Calculated properties

| formula | space group | method | result |
|---|---|---|---|
| monoclinic Y₂CaSrSe₄ | P2/m, monoclinic | r2SCAN+rVV10 | field gradient Vzz (Sr) -0.77 ×10²¹ V/m²; field gradient's asymmetry (Sr) 0.50; quadrupole coupling size (Sr) 5.71 MHz; highest NQR line (Sr) 0.932 MHz; field gradient Vzz (Ca) -0.26 ×10²¹ V/m²; field gradient's asymmetry (Ca) 0.73 |
| trigonal RuTl₂LiCl₆ | P3̄m1, trigonal | r2SCAN+rVV10 | field gradient Vzz (Ru) 16.4 ×10²¹ V/m²; field gradient's asymmetry (Ru) 0.93; quadrupole coupling size (Ru) 182 MHz; highest NQR line (Ru) 48.7 MHz; field gradient Vzz (Cl) 13.5 ×10²¹ V/m²; field gradient's asymmetry (Cl) 0.26 |
| NaAgNpBr6 | P-31c | r2SCAN+U | field gradient Vzz (Na) 0.083 ×10²¹ V/m²; field gradient's asymmetry (Na) 0.00; quadrupole coupling size (Na) 0.208 MHz; highest NQR line (Na) 0.104 MHz; field gradient Vzz (Ag) -0.101 ×10²¹ V/m²; field gradient's asymmetry (Ag) 0.00 |
| orthorhombic SnAl₂Ti₃ | Cmmm, orthorhombic | r²SCAN | field gradient Vzz (Al) -2.67 ×10²¹ V/m²; field gradient's asymmetry (Al) 0.03; quadrupole coupling size (Al) 9.47 MHz; highest NQR line (Al) 2.84 MHz; field gradient Vzz (Sn) -14.0 ×10²¹ V/m²; field gradient's asymmetry (Sn) 0.24 |
| tetragonal ZnCu₃Zr₄ | P4/mmm, tetragonal | r²SCAN | field gradient Vzz (Zr) -0.31 ×10²¹ V/m²; field gradient's asymmetry (Zr) 0.05; quadrupole coupling size (Zr) 1.33 MHz; highest NQR line (Zr) 0.400 MHz; field gradient Vzz (Zn) -0.63 ×10²¹ V/m²; field gradient's asymmetry (Zn) 0.02 |
| Sr6BiSe4 | Cmcm | r2SCAN+rVV10 | field gradient Vzz (Bi) -34.2 ×10²¹ V/m²; field gradient's asymmetry (Bi) 0.69; quadrupole coupling size (Bi) 349 MHz; highest NQR line (Bi) 55.8 MHz |
| orthorhombic ZnHf₂N | Cmcm, orthorhombic | r²SCAN | field gradient Vzz (Zn) 4.79 ×10²¹ V/m²; field gradient's asymmetry (Zn) 0.29; quadrupole coupling size (Zn) 14.1 MHz; highest NQR line (Zn) 4.17 MHz; field gradient Vzz (N) -1.65 ×10²¹ V/m²; field gradient's asymmetry (N) 0.21 |
| rhombohedral WKCs₂F₆ | R3̄m, rhombohedral | r2SCAN+U | field gradient Vzz (K) -0.41 ×10²¹ V/m²; field gradient's asymmetry (K) 0.00; quadrupole coupling size (K) 0.596 MHz; highest NQR line (K) 0.298 MHz |